| crystal | symmetry | system | method | density of electronic states g(E) within roughly 0.2 eV on either side of the Fermi level [states/eV per atom] |
|---|---|---|---|---|
| SnGe | R-3m, rhombohedral | (0001) surface, hydrogen-terminated film, 21.5 Å thick | LDA | 0.033 |